Relaxed structures from a DFT study of an O vacancy near the interface of amorphous La2O3 on amorphous SiO2

They can include metastable forms and reference structures, such as a clean host or a free molecule. Learned potentials proposed many of the starting structures, and made any amorphous part.

A reaction's end (HLa36O123Si35, charge +1), relaxed in r2SCAN:
195
Lattice="11 0 0 0 11 0 0 0 26.0342" pbc="T T T"
Si 1.352 3.936 0.029
La 4.858 10.433 0.104
O 5.66 8.084 0.269
O 0.906 8.232 0.373
La 1.31 0.91 0.473
O 7.363 10.883 0.565
O 9.941 0.458 0.802
La 8.685 3.012 0.758
O 0.087 3.303 0.817
O 2.697 3.369 0.819
La 10.306 6.465 0.934
O 2.972 10.476 1.106
La 2.794 7.027 1.386
O 6.136 3.255 1.486
O 8.762 4.977 2.173
O 5.355 10.531 2.446
La 7.238 8.968 2.47
O 0.889 6.083 2.602
O 9.508 8.279 2.569
O 8.602 2.052 2.82
La 6.457 5.299 2.819
O 1.278 0.974 2.92
O 4.099 5.71 2.896
La 10.047 0.048 3.28
La 2.699 3.806 3.33
La 6.356 1.502 3.426
O 2.713 8.284 3.391
La 3.094 10.621 3.501
O 4.086 2.198 4.046
O 6.403 7.469 4.021
La 9.628 3.899 4.214
La 0.205 7.574 4.226
O 7.903 10.273 4.331
O 6.974 4.017 4.564
O 0.984 3.631 4.889
O 0.365 9.86 4.885
O 10.079 1.642 5.033
La 4.016 7.133 4.953
O 3.582 4.897 5.58
O 10.011 5.786 5.625
O 6.287 1.381 5.763
La 1.195 1.478 5.821
O 3.006 10.699 5.99
O 1.821 7.337 6.084
La 7.422 8.529 6.072
La 5.324 3.452 6.191
La 8.443 1 6.485
La 1.444 5.099 6.765
O 5.268 8.165 6.839
La 1.323 9.408 7.07
O 8.733 3.091 7.584
O 7.383 10.28 7.646
O 10.604 0.162 7.708
O 1.501 2.766 7.742
La 4.868 10.551 7.678
La 8.811 5.595 7.766
O 8.896 7.919 7.783
O 6.274 4.939 8.059
O 5.022 2.007 8.302
O 10.921 5.219 8.606
O 2.816 9.898 8.661
O 2.916 5.384 8.842
La 4.85 6.78 9.025
La 10.566 2.795 9.203
La 9.319 9.801 9.162
La 7.013 2.957 9.278
La 3.174 2.937 9.394
O 5.208 9.102 9.788
O 8.865 1.33 10.041
O 8.595 4.511 10.14
La 1.185 6.069 10.434
O 0.167 8.556 10.509
O 1.157 3.662 10.748
O 2.641 1.205 10.927
La 2.855 9.79 10.883
O 6.152 6.54 11.116
O 3.214 7.263 11.121
O 8.521 9.79 11.422
O 4.19 3.804 11.548
O 6.555 2.432 11.604
La 6.385 8.827 11.671
La 8.051 5.322 12.128
La 8.52 1.105 12.236
Si 5.402 3.178 12.449
O 4.85 10.525 12.402
La 2.006 2.563 12.587
O 10.691 6.225 12.647
La 10.318 8.726 12.648
La 4.264 6.09 12.778
O 0.018 1.405 13.005
O 1.592 9.66 13.091
O 8.872 3.336 13.246
O 1.982 5.025 13.224
O 6.006 4.437 13.26
O 4.631 2.066 13.405
O 8.221 7.574 13.371
Si 4.763 0.455 13.69
Si 0.603 5.597 13.833
O 5.711 7.681 13.907
O 9.52 10.644 14.051
Si 10.626 0.739 14.442
O 3.38 0.173 14.496
Si 2.092 10.172 14.522
O 6.149 0.282 14.569
Si 7.165 7.711 14.597
Si 9.5 3.448 14.711
O 10.777 4.474 14.694
O 0.996 6.81 14.906
O 0.914 0.079 15.22
O 9.992 2.008 15.303
O 2.554 8.876 15.402
O 7.378 9.09 15.446
O 3.596 6.353 15.456
O 8.317 4.011 15.711
O 7.478 6.536 15.697
Si 2.265 7.337 15.749
Si 6.705 10.477 15.87
O 5.719 4.748 16.36
Si 7.33 5.102 16.379
O 7.784 0.377 16.692
Si 4.277 5.424 16.659
O 5.43 10.235 16.843
O 3.103 4.347 16.989
O 2.075 7.274 17.363
O 0.796 3.091 17.726
O 4.485 6.416 17.927
Si 8.273 1.084 18.038
O 7.907 5.126 17.954
O 9.886 1.286 18.114
O 7.604 2.568 18.242
Si 2.276 3.609 18.168
Si 3.304 7.433 18.419
Si 5.129 9.894 18.383
O 3.857 8.928 18.484
O 3.206 2.352 18.552
Si 10.629 2.593 18.741
Si 8.512 3.819 18.709
O 6.464 9.175 19.019
O 4.74 0.255 19.177
O 7.82 0.339 19.382
O 1.912 4.591 19.414
Si 3.642 1.306 19.7
O 2.826 6.991 19.871
Si 7.53 9.895 20.013
O 2.312 0.55 20.225
O 0.274 2.265 20.205
H 7.757 5.223 20.315
O 8.977 9.195 20.26
O 7.964 4.272 20.379
Si 2.457 5.589 20.566
O 4.311 2.196 20.88
Si 1.021 1.071 21.07
O 3.791 4.867 21.114
O 0.278 8.282 21.241
O 10.931 10.891 21.161
Si 10.188 9.47 21.34
O 6.721 10.081 21.386
Si 4.382 3.53 21.773
O 1.421 5.991 21.753
Si 7.522 3.805 22.034
O 5.936 3.864 22.043
Si 1.28 7.543 22.288
O 2.804 8.148 22.268
O 8.093 2.35 22.386
O 1.619 1.619 22.474
O 8.137 5.044 22.803
O 9.471 9.496 22.775
Si 6.235 10.126 22.895
O 4.684 9.753 23.136
O 3.622 3.275 23.173
O 6.362 0.626 23.484
Si 3.817 8.414 23.482
Si 2.473 2.208 23.744
Si 7.568 1.672 23.822
O 4.871 7.238 23.802
O 0.762 7.806 23.79
O 7.106 9.1 23.784
O 8.923 7.183 23.953
Si 8.69 8.761 23.959
Si 8.284 5.729 24.287
O 8.772 0.871 24.548
O 1.405 3.075 24.615
O 6.999 2.832 24.745
O 0.922 10.372 24.749
O 3.331 1.318 24.778
O 2.995 8.683 24.863
O 6.824 5.971 24.963
Si 1.289 8.859 24.987
O 9.207 4.95 25.293
Si 5.474 6.835 25.287
O 9.135 9.33 25.399
La 4.845 3.484 25.732
O 1.358 5.515 25.918
Si 8.803 10.866 25.884
O 4.491 5.76 25.968

A reaction's end (HLa36O123Si35, charge +1), relaxed in r2SCAN:
195
Lattice="11 0 0 0 11 0 0 0 26.0342" pbc="T T T"
Si 1.357 3.946 0.03
La 4.896 10.436 0.107
O 5.688 8.087 0.253
O 0.921 8.256 0.357
La 1.327 0.914 0.48
O 7.4 10.832 0.604
O 9.976 0.424 0.814
La 8.703 3.019 0.766
O 0.102 3.293 0.815
O 2.706 3.379 0.81
La 10.301 6.489 0.915
O 2.998 10.484 1.094
La 2.798 7.033 1.381
O 6.118 3.269 1.53
O 8.776 4.987 2.18
La 7.247 8.97 2.486
O 5.367 10.536 2.451
O 0.891 6.103 2.584
O 9.516 8.289 2.565
O 8.606 2.049 2.827
La 6.469 5.311 2.828
O 1.29 0.971 2.916
O 4.105 5.722 2.896
La 10.054 0.045 3.281
La 2.718 3.814 3.325
La 6.359 1.515 3.432
O 2.719 8.29 3.386
La 3.107 10.618 3.497
O 6.403 7.472 4.042
O 4.076 2.193 4.065
La 9.634 3.901 4.217
La 0.209 7.573 4.219
O 7.916 10.267 4.351
O 6.977 4.024 4.57
O 0.994 3.642 4.873
O 0.373 9.861 4.88
O 10.097 1.646 5.035
La 4.016 7.137 4.954
O 3.585 4.903 5.579
O 10.015 5.786 5.627
O 6.3 1.39 5.765
La 1.22 1.487 5.796
O 3.014 10.692 5.988
O 1.819 7.338 6.081
La 7.418 8.523 6.088
La 5.326 3.454 6.195
La 8.455 0.987 6.477
La 1.442 5.103 6.76
O 5.262 8.159 6.853
La 1.319 9.415 7.063
O 8.735 3.081 7.58
O 10.599 0.15 7.715
O 1.504 2.763 7.727
O 7.379 10.28 7.654
La 4.863 10.547 7.686
La 8.806 5.585 7.765
O 8.885 7.909 7.798
O 6.268 4.93 8.06
O 5.014 2.002 8.301
O 10.916 5.21 8.6
O 2.806 9.899 8.662
O 2.909 5.381 8.841
La 4.843 6.777 9.023
La 10.567 2.779 9.187
La 9.313 9.794 9.169
La 7.013 2.942 9.27
La 3.169 2.934 9.387
O 5.194 9.103 9.794
O 8.868 1.322 10.04
O 8.585 4.503 10.133
La 1.169 6.063 10.429
O 0.154 8.55 10.523
O 1.148 3.657 10.74
O 2.627 1.2 10.918
La 2.836 9.784 10.883
O 6.138 6.539 11.113
O 3.197 7.26 11.121
O 8.508 9.786 11.43
O 4.179 3.795 11.541
O 6.543 2.416 11.595
La 6.368 8.825 11.675
La 8.04 5.317 12.12
La 8.515 1.104 12.232
Si 5.394 3.169 12.44
O 4.827 10.514 12.421
La 1.996 2.558 12.576
O 10.666 6.215 12.637
La 10.297 8.72 12.656
La 4.252 6.077 12.766
O 0.01 1.415 13.026
O 1.559 9.684 13.086
O 8.868 3.328 13.238
O 6.001 4.429 13.246
O 1.96 5.02 13.223
O 4.623 2.064 13.403
O 8.197 7.562 13.372
Si 4.74 0.455 13.7
Si 0.578 5.594 13.825
O 5.684 7.666 13.902
O 9.499 10.655 14.057
O 3.347 0.197 14.498
Si 10.606 0.746 14.456
Si 2.067 10.186 14.516
O 6.113 0.279 14.597
Si 7.137 7.693 14.595
Si 9.477 3.454 14.711
O 10.756 4.48 14.702
O 0.967 6.823 14.886
O 0.887 0.074 15.239
O 9.978 2.02 15.324
O 3.553 6.334 15.437
O 2.552 8.88 15.371
O 7.349 9.077 15.435
O 8.286 4.023 15.686
O 7.438 6.528 15.701
Si 2.242 7.346 15.721
Si 6.69 10.462 15.878
O 5.676 4.741 16.341
Si 7.298 5.092 16.386
O 7.802 0.343 16.678
Si 4.273 5.47 16.659
O 5.431 10.22 16.878
O 3.088 4.439 17.115
O 2.061 7.309 17.337
O 0.772 3.164 17.742
O 4.512 6.522 17.869
Si 8.25 1.091 18.015
O 7.823 5.118 17.956
O 9.883 1.292 18.151
O 7.58 2.564 18.151
Si 2.271 3.605 18.209
Si 3.29 7.466 18.391
Si 5.119 9.893 18.417
O 3.153 2.293 18.492
O 3.813 8.966 18.543
Si 10.479 2.719 18.607
Si 8.341 3.846 18.819
O 6.435 9.171 19.074
O 4.744 0.269 19.201
O 7.809 0.338 19.356
O 1.902 4.423 19.604
Si 3.642 1.32 19.684
O 2.777 6.924 19.799
Si 7.526 9.911 20.024
O 2.301 0.557 20.219
O 0.279 2.36 20.247
O 8.978 9.209 20.252
O 8.02 4.007 20.389
H 0.752 3.198 20.459
Si 2.496 5.581 20.613
O 4.25 2.269 20.836
Si 1.053 1.006 21.127
O 3.868 4.938 21.146
O 10.889 10.927 21.123
O 0.318 8.324 21.223
Si 10.179 9.464 21.332
O 6.764 10.158 21.411
Si 4.432 3.565 21.781
O 1.434 5.998 21.769
Si 7.585 3.778 21.934
O 5.976 3.798 22.085
O 2.828 8.142 22.243
Si 1.296 7.562 22.283
O 1.616 1.643 22.479
O 8.104 2.331 22.47
O 8.169 4.986 22.801
O 9.497 9.485 22.776
Si 6.256 10.142 22.914
O 3.609 3.304 23.148
O 4.702 9.749 23.106
Si 3.84 8.413 23.466
O 6.354 0.617 23.563
Si 2.494 2.24 23.758
O 4.884 7.235 23.793
O 0.775 7.827 23.777
O 7.125 9.092 23.776
Si 7.573 1.671 23.873
O 8.927 7.162 23.938
Si 8.705 8.738 23.955
Si 8.29 5.693 24.256
O 8.781 0.847 24.582
O 1.408 3.095 24.605
O 0.952 10.394 24.717
O 3.349 1.337 24.769
O 3.011 8.693 24.84
O 7.008 2.782 24.86
O 6.827 5.947 24.943
Si 1.309 8.882 24.973
O 9.208 4.954 25.305
Si 5.495 6.833 25.276
O 9.162 9.303 25.394
La 4.875 3.504 25.743
O 1.353 5.523 25.913
Si 8.83 10.836 25.902
O 4.499 5.776 25.969

A reaction's end (HLa36O123Si35, charge +1), relaxed in r2SCAN:
195
Lattice="11 0 0 0 11 0 0 0 26.0342" pbc="T T T"
Si 1.349 3.908 0.051
La 4.876 10.427 0.092
O 5.695 8.08 0.245
O 0.918 8.214 0.349
La 1.315 0.874 0.475
O 7.381 10.842 0.591
O 9.956 0.422 0.812
La 8.69 2.993 0.775
O 2.704 3.354 0.831
O 0.093 3.275 0.851
La 10.304 6.457 0.922
O 2.983 10.439 1.095
La 2.794 7.022 1.383
O 6.12 3.26 1.54
O 8.769 4.973 2.189
O 5.359 10.532 2.446
La 7.241 8.965 2.471
O 0.89 6.083 2.595
O 9.512 8.286 2.575
O 8.597 2.034 2.84
La 6.468 5.299 2.837
O 1.282 0.942 2.918
O 4.105 5.719 2.903
La 10.047 0.036 3.285
La 2.713 3.815 3.328
La 6.349 1.501 3.437
O 2.699 8.277 3.391
La 3.103 10.604 3.492
O 6.403 7.474 4.037
O 4.077 2.203 4.078
La 9.641 3.895 4.213
La 0.208 7.57 4.223
O 7.9 10.273 4.343
O 6.982 4.011 4.582
O 0.996 3.633 4.882
O 0.351 9.852 4.904
O 10.099 1.643 5.035
La 4.015 7.141 4.955
O 3.585 4.911 5.587
O 10.022 5.782 5.626
O 6.272 1.367 5.783
La 1.216 1.482 5.806
O 3.014 10.679 5.971
O 1.822 7.344 6.096
La 7.417 8.537 6.078
La 5.317 3.451 6.191
La 8.446 1.003 6.471
La 1.444 5.104 6.761
O 5.262 8.168 6.849
La 1.319 9.419 7.068
O 8.732 3.092 7.579
O 10.594 0.176 7.716
O 1.506 2.768 7.733
O 7.387 10.293 7.655
La 4.863 10.572 7.662
La 8.809 5.598 7.754
O 8.892 7.922 7.786
O 6.269 4.946 8.058
O 5.012 2.018 8.306
O 10.917 5.222 8.6
O 2.793 9.993 8.66
O 2.91 5.388 8.844
La 4.844 6.783 9.007
La 10.565 2.792 9.185
La 9.315 9.814 9.157
La 7.011 2.962 9.267
La 3.165 2.939 9.396
O 5.175 9.121 9.776
O 8.863 1.348 10.044
O 8.588 4.522 10.128
La 1.172 6.076 10.426
O 0.162 8.574 10.511
O 1.144 3.676 10.748
La 2.841 9.814 10.872
O 2.63 1.227 10.95
O 6.14 6.562 11.1
O 3.195 7.284 11.106
O 8.511 9.816 11.42
O 4.177 3.825 11.546
O 6.544 2.453 11.597
La 6.37 8.854 11.641
La 8.041 5.341 12.106
La 8.511 1.129 12.231
Si 5.393 3.202 12.443
O 4.844 10.551 12.401
La 1.993 2.595 12.59
La 10.304 8.748 12.641
O 10.67 6.247 12.651
La 4.252 6.115 12.751
O 0.001 1.443 13.014
O 1.57 9.691 13.092
O 6.002 4.464 13.246
O 1.969 5.063 13.219
O 8.853 3.363 13.257
O 8.198 7.591 13.341
O 4.625 2.093 13.407
Si 4.748 0.481 13.686
Si 0.589 5.626 13.833
O 5.684 7.72 13.882
O 9.508 10.673 14.056
Si 10.61 0.771 14.446
O 3.365 0.201 14.493
Si 2.073 10.203 14.52
O 6.125 0.309 14.581
Si 7.142 7.738 14.561
Si 9.492 3.479 14.715
O 10.78 4.49 14.697
O 0.968 6.839 14.915
O 0.9 0.114 15.227
O 9.977 2.038 15.318
O 3.56 6.372 15.426
O 2.53 8.908 15.407
O 7.377 9.111 15.411
O 8.325 4.066 15.723
O 7.439 6.566 15.667
Si 2.245 7.368 15.746
Si 6.695 10.483 15.856
O 5.677 4.742 16.249
Si 7.274 5.127 16.323
Si 4.26 5.436 16.601
O 7.788 0.377 16.675
O 5.444 10.217 16.852
O 3.118 4.331 16.959
O 2.092 7.297 17.364
O 0.937 2.936 17.697
O 7.697 5.178 17.948
O 4.5 6.411 17.874
Si 8.258 1.101 18.009
O 9.878 1.302 18.084
O 7.604 2.588 18.142
Si 2.368 3.591 18.173
Si 3.334 7.422 18.412
Si 5.17 9.881 18.399
O 3.901 8.911 18.521
O 3.342 2.402 18.638
Si 10.824 2.41 18.712
H 9.761 3.693 18.813
Si 8.089 3.928 18.849
O 6.515 9.193 19.034
O 4.802 0.251 19.187
O 7.842 0.381 19.371
O 1.878 4.579 19.368
Si 3.736 1.303 19.759
O 2.867 6.938 19.854
Si 7.569 9.934 20.024
O 2.387 0.538 20.232
O 0.335 2.175 20.206
O 9.02 9.241 20.248
O 7.899 4.032 20.409
Si 2.467 5.542 20.543
O 4.399 2.134 20.978
Si 1.101 1 21.112
O 3.781 4.768 21.055
O 0.292 8.225 21.221
O 0.016 10.828 21.189
Si 10.223 9.427 21.35
O 6.776 10.157 21.398
O 1.444 5.944 21.737
Si 4.414 3.51 21.827
Si 7.525 3.793 21.993
O 5.929 3.893 22.166
O 2.82 8.104 22.246
Si 1.299 7.497 22.275
O 1.664 1.585 22.499
O 8.03 2.325 22.457
O 8.191 4.982 22.816
O 9.505 9.441 22.779
Si 6.256 10.11 22.9
O 4.703 9.71 23.081
O 3.597 3.294 23.203
Si 3.836 8.381 23.458
O 6.344 0.576 23.574
O 7.126 9.051 23.749
Si 2.49 2.197 23.779
O 4.882 7.206 23.794
O 0.784 7.773 23.773
Si 7.546 1.648 23.875
O 8.943 7.141 23.987
Si 8.706 8.716 23.961
Si 8.295 5.676 24.282
O 8.774 0.84 24.567
O 1.393 3.028 24.644
O 0.936 10.351 24.725
O 3.359 1.306 24.799
O 3.013 8.671 24.835
O 6.986 2.76 24.861
O 6.826 5.926 24.953
Si 1.307 8.839 24.963
O 9.204 4.918 25.323
Si 5.495 6.818 25.279
O 9.139 9.3 25.399
La 4.861 3.492 25.756
O 1.351 5.486 25.922
Si 8.813 10.834 25.894
O 4.5 5.768 25.984

A reaction's end (HLa36O123Si35, charge +1), relaxed in r2SCAN:
195
Lattice="11 0 0 0 11 0 0 0 26.0342" pbc="T T T"
Si 1.345 3.948 0.035
La 4.877 10.434 0.102
O 5.713 8.087 0.209
O 0.908 8.242 0.374
La 1.317 0.919 0.472
O 7.389 10.833 0.629
O 9.972 0.388 0.821
La 8.69 3.019 0.755
O 0.084 3.311 0.829
O 2.696 3.405 0.828
La 10.286 6.477 0.9
O 2.983 10.491 1.104
La 2.785 7.007 1.368
O 6.106 3.252 1.535
O 8.754 4.986 2.171
La 7.24 8.952 2.467
O 5.353 10.515 2.46
O 0.876 6.078 2.582
O 9.509 8.283 2.569
O 8.604 2.043 2.821
La 6.454 5.284 2.832
O 1.293 0.989 2.936
O 4.094 5.713 2.902
La 10.051 0.038 3.276
La 2.706 3.802 3.322
La 6.359 1.491 3.419
O 2.697 8.272 3.378
La 3.089 10.6 3.491
O 6.397 7.46 4.038
O 4.098 2.219 4.087
La 9.64 3.895 4.194
La 0.212 7.568 4.202
O 7.915 10.261 4.343
O 6.986 4.001 4.581
O 0.991 3.635 4.883
La 4.011 7.13 4.944
O 0.387 9.86 4.872
O 10.092 1.642 5.032
O 3.582 4.905 5.591
O 10.014 5.775 5.623
O 6.278 1.35 5.772
La 1.21 1.481 5.795
O 3.019 10.69 5.987
O 1.815 7.334 6.082
La 7.413 8.518 6.07
La 5.307 3.424 6.17
La 8.446 0.983 6.463
La 1.439 5.098 6.755
O 5.261 8.153 6.849
La 1.323 9.409 7.056
O 8.735 3.07 7.584
O 10.588 0.134 7.708
O 1.502 2.756 7.739
La 8.805 5.575 7.74
O 7.381 10.275 7.654
La 4.863 10.551 7.661
O 8.872 7.896 7.791
O 6.267 4.926 8.068
O 5.005 1.997 8.302
O 10.913 5.203 8.599
O 2.812 9.895 8.66
O 2.907 5.383 8.854
La 4.847 6.761 9.006
La 10.564 2.782 9.194
La 9.302 9.787 9.151
La 7.008 2.939 9.252
La 3.167 2.936 9.392
O 5.191 9.083 9.802
O 8.864 1.318 10.044
O 8.598 4.489 10.132
La 1.157 6.063 10.424
O 0.153 8.527 10.514
O 1.156 3.657 10.758
O 2.646 1.191 10.924
La 2.872 9.78 10.875
O 6.131 6.513 11.11
O 3.18 7.249 11.166
O 8.512 9.785 11.425
O 6.545 2.449 11.586
O 4.156 3.785 11.587
La 6.381 8.796 11.664
La 8.024 5.308 12.095
La 8.497 1.09 12.219
O 4.878 10.506 12.428
Si 5.397 3.171 12.458
La 2.008 2.539 12.586
La 10.326 8.719 12.638
O 10.698 6.216 12.661
La 4.225 6.062 12.794
O 10.964 1.471 13.017
O 1.584 9.72 13.082
O 8.797 3.334 13.278
O 5.994 4.433 13.268
O 1.929 4.947 13.345
O 8.222 7.567 13.325
O 4.668 2.045 13.428
Si 4.793 0.437 13.714
Si 0.553 5.588 13.887
O 5.721 7.608 13.918
O 9.528 10.644 14.054
Si 10.609 0.763 14.44
O 3.413 0.16 14.524
Si 2.087 10.208 14.519
O 6.19 0.258 14.591
Si 7.187 7.662 14.565
Si 9.437 3.436 14.727
O 10.622 4.55 14.773
O 0.954 6.817 14.943
O 0.926 0.15 15.204
O 9.948 2.011 15.334
O 2.496 8.903 15.405
O 7.38 9.02 15.445
O 3.563 6.4 15.463
O 7.589 6.472 15.634
O 8.17 3.861 15.775
Si 2.225 7.367 15.77
Si 6.754 10.424 15.868
O 5.697 4.817 16.374
Si 7.307 5.123 16.413
O 7.931 0.257 16.65
Si 4.248 5.489 16.671
H 7.873 2.925 16.896
O 5.507 10.261 16.883
O 3.091 4.402 17.003
O 2.066 7.327 17.388
O 0.791 3.151 17.753
O 7.765 2.571 17.873
O 4.482 6.489 17.922
Si 8.414 0.996 17.97
O 7.91 5.09 17.96
O 9.988 1.267 18.164
Si 2.274 3.666 18.19
Si 3.304 7.496 18.437
Si 5.138 9.956 18.419
O 3.862 8.991 18.489
O 3.207 2.409 18.563
Si 10.647 2.642 18.791
Si 8.524 3.868 18.858
O 6.457 9.273 19.116
O 4.739 0.334 19.167
O 7.786 0.478 19.337
O 1.926 4.65 19.433
Si 3.642 1.371 19.718
O 2.849 7.04 19.89
Si 7.521 10.05 20.064
O 2.32 0.593 20.231
O 0.303 2.319 20.246
O 7.914 3.845 20.336
O 8.969 9.356 20.273
Si 2.475 5.639 20.591
O 4.303 2.254 20.899
Si 1.044 1.113 21.097
O 3.8 4.915 21.151
O 0.252 8.325 21.235
O 10.95 10.943 21.198
Si 10.188 9.534 21.364
O 6.751 10.343 21.436
Si 4.408 3.582 21.81
O 1.412 6.036 21.753
Si 7.544 3.732 21.929
O 5.949 3.872 22.115
Si 1.251 7.584 22.285
O 2.768 8.202 22.262
O 1.65 1.639 22.498
O 8.011 2.272 22.467
O 8.219 4.933 22.746
O 9.48 9.523 22.799
Si 6.226 10.164 22.929
O 4.677 9.755 23.096
O 3.622 3.317 23.201
Si 3.798 8.432 23.467
O 6.313 0.588 23.69
O 7.098 9.055 23.705
Si 2.489 2.238 23.765
O 4.825 7.237 23.78
O 0.743 7.832 23.793
Si 7.54 1.658 23.909
O 8.915 7.151 23.873
Si 8.678 8.726 23.93
Si 8.285 5.679 24.196
O 8.766 0.852 24.609
O 1.399 3.08 24.632
O 3.342 1.345 24.801
O 6.802 5.94 24.835
O 0.914 10.391 24.757
O 7.005 2.802 24.871
O 2.99 8.711 24.857
Si 1.284 8.878 24.989
Si 5.492 6.831 25.236
O 9.178 4.964 25.286
O 9.095 9.277 25.391
La 4.857 3.499 25.734
O 1.339 5.526 25.905
Si 8.813 10.818 25.911
O 4.521 5.777 25.975

A reaction's end (HLa36O123Si35, charge +1), relaxed in HSE06:
195
Lattice="11 0 0 0 11 0 0 0 26.0342" pbc="T T T"
Si 1.349 3.895 0.05
La 4.878 10.412 0.137
O 5.659 8.087 0.251
O 0.956 8.187 0.341
La 1.314 0.88 0.479
O 7.386 10.81 0.622
O 9.96 0.395 0.848
La 8.693 3.011 0.793
O 0.086 3.233 0.805
O 2.692 3.348 0.852
La 10.311 6.462 0.933
O 2.984 10.474 1.116
La 2.797 6.986 1.392
O 6.126 3.279 1.559
O 8.794 4.946 2.215
La 7.253 8.975 2.515
O 5.354 10.548 2.474
O 0.905 6.106 2.597
O 9.49 8.211 2.552
La 6.487 5.31 2.847
O 1.288 0.955 2.93
O 8.597 2.043 2.857
O 4.116 5.69 2.915
La 10.065 0.063 3.305
La 6.346 1.511 3.429
La 2.723 3.814 3.351
O 2.756 8.265 3.378
La 3.071 10.575 3.49
O 6.383 7.478 4.046
O 4.122 2.26 4.108
La 9.607 3.88 4.243
La 0.182 7.553 4.212
O 7.934 10.232 4.362
O 6.999 4.088 4.606
O 0.418 9.824 4.817
O 0.989 3.637 4.886
La 4.001 7.106 4.948
O 10.102 1.631 5.06
O 3.56 4.898 5.601
O 10.019 5.775 5.64
O 6.355 1.429 5.74
La 1.219 1.515 5.806
O 3.005 10.74 5.987
O 1.794 7.327 6.064
La 7.34 8.542 6.101
La 5.323 3.453 6.167
La 8.46 0.975 6.504
La 1.417 5.114 6.758
O 5.194 8.17 6.861
La 1.34 9.422 7.012
O 8.715 3.077 7.584
La 8.781 5.578 7.736
O 7.324 10.294 7.651
La 4.823 10.562 7.699
O 10.548 10.964 7.65
O 1.437 2.764 7.754
O 8.733 7.866 7.813
O 6.256 4.933 8.071
O 4.98 2.025 8.276
O 10.895 5.25 8.603
O 2.774 9.938 8.668
O 2.898 5.409 8.835
La 4.828 6.78 9.016
La 9.276 9.736 9.143
La 10.529 2.886 9.237
La 6.989 2.95 9.239
La 3.139 2.958 9.368
O 5.149 9.139 9.806
O 8.881 1.349 10.014
O 8.58 4.488 10.126
La 1.164 6.112 10.417
O 0.047 8.483 10.493
O 1.152 3.705 10.744
O 2.646 1.236 10.912
La 2.888 9.833 10.871
O 6.129 6.564 11.095
O 3.188 7.278 11.116
O 8.475 9.813 11.41
O 4.173 3.811 11.518
O 6.531 2.422 11.562
La 6.366 8.84 11.655
La 8.017 5.33 12.086
La 8.524 1.135 12.181
Si 5.387 3.179 12.406
O 4.855 10.531 12.423
La 2.005 2.599 12.558
O 10.706 6.253 12.649
La 10.275 8.733 12.619
La 4.25 6.094 12.739
O 0.016 1.481 12.998
O 1.544 9.691 13.052
O 8.834 3.368 13.239
O 6 4.444 13.196
O 1.984 5.04 13.246
O 8.202 7.562 13.342
O 4.617 2.083 13.382
Si 4.731 0.478 13.692
Si 0.601 5.616 13.837
O 5.696 7.678 13.872
O 9.507 10.697 13.983
Si 10.603 0.785 14.407
O 3.325 0.207 14.456
Si 2.043 10.197 14.482
O 6.076 0.321 14.623
Si 7.146 7.724 14.56
Si 9.478 3.481 14.694
O 10.764 4.487 14.679
O 0.973 6.813 14.934
O 0.87 0.098 15.195
O 9.959 2.038 15.289
O 3.566 6.379 15.432
O 2.512 8.903 15.361
O 7.366 9.124 15.368
O 8.319 4.079 15.706
O 7.451 6.584 15.695
Si 2.247 7.37 15.742
Si 6.688 10.48 15.864
O 5.689 4.766 16.26
Si 7.288 5.138 16.336
Si 4.268 5.453 16.61
O 7.791 0.377 16.666
O 5.469 10.184 16.884
O 3.135 4.346 16.977
O 2.104 7.331 17.359
O 0.945 2.951 17.705
O 4.503 6.433 17.876
Si 8.277 1.096 17.995
O 7.726 5.164 17.956
O 9.894 1.307 18.069
O 7.628 2.582 18.153
Si 2.382 3.589 18.178
Si 3.336 7.436 18.416
Si 5.184 9.873 18.431
O 3.348 2.383 18.609
O 3.908 8.917 18.555
Si 10.837 2.407 18.712
H 9.783 3.693 18.822
Si 8.115 3.918 18.861
O 6.519 9.181 19.078
O 4.819 0.254 19.196
O 7.87 0.361 19.346
O 1.908 4.555 19.392
Si 3.749 1.31 19.75
O 2.856 6.932 19.844
Si 7.593 9.935 20.033
O 2.406 0.55 20.237
O 0.342 2.163 20.204
O 9.041 9.24 20.255
O 7.945 4.021 20.422
Si 2.479 5.543 20.552
O 4.407 2.165 20.948
Si 1.12 1.002 21.116
O 3.797 4.794 21.081
O 0.307 8.226 21.223
O 0.044 10.824 21.192
Si 10.244 9.429 21.352
O 6.822 10.201 21.408
O 1.455 5.951 21.741
Si 4.435 3.523 21.821
Si 7.548 3.801 22.005
O 5.953 3.899 22.14
O 2.836 8.112 22.235
Si 1.318 7.504 22.272
O 1.682 1.588 22.502
O 8.042 2.341 22.501
O 8.198 4.995 22.83
O 9.527 9.452 22.779
Si 6.28 10.119 22.899
O 4.729 9.712 23.045
O 3.635 3.279 23.199
Si 3.851 8.401 23.443
O 6.364 0.571 23.597
O 7.145 9.047 23.732
Si 2.515 2.2 23.778
O 4.877 7.218 23.795
O 0.814 7.787 23.77
Si 7.544 1.659 23.911
O 8.968 7.153 23.982
Si 8.723 8.726 23.955
Si 8.299 5.704 24.289
O 8.769 0.871 24.625
O 1.426 3.047 24.631
O 3.367 1.318 24.813
O 3.033 8.713 24.815
O 0.939 10.35 24.762
O 6.962 2.76 24.893
O 6.836 5.979 24.95
Si 1.331 8.842 24.968
Si 5.487 6.832 25.277
O 9.182 4.946 25.351
O 9.144 9.314 25.39
La 4.849 3.489 25.793
O 1.343 5.471 25.95
Si 8.814 10.83 25.922
O 4.508 5.762 25.972
